SnSSe, freestanding sheet by SCAN -> computed E_g^dir 1.351 eV